DFT results

[DFT-HSE06] Ba4SbTe2I [I4/mmm]: atomic volume = 44.5 Å3/atom
[MS1] CoPt3O6 [Cmmm], pressure: 2 GPa (remark: not the ground state): atomic volume = 11.1 Å3/atom
[optB88-vdW] AuCoS2 [R-3m]: atomic volume = 17.2 Å3/atom
[DFT (LDA)] Li2HfIn3 [P4/mmm]: atomic volume = 18.3 Å3/atom